DFT results

formula, case, method, Ru-C distance in the transition state (breaking bond) [Å], C-O distance in the transition state (forming bond) [Å], magnitude of the transition state's imaginary frequency (rigid slab) [cm-1], net Bader charge on the adsorbate in the transition state [e], zero-point correction to the forward barrier [eV]
the reaction Ru(tmm)(CO)3* + O* → Ru(tmm)(CO)2* + CO2* on Ru(0001) precovered with 5.0 O per nm², "1.59 nm² cell, tmm: trimethylenemethane", rev-vdW-DF2, 2.62, 1.75, 414, -1.16, -0.01